DFT results

Task: estimate the r2SCAN result for the neutral He_i defect in Mg2CuAs2O8 (P-1) (26-atom cell, from the pure elements).
Answer: defect formation energy 0.74 eV